We ran r²SCAN on Ba3(AsO4)2 (R-3m) and found that its net moment is 0.00 μB per atom.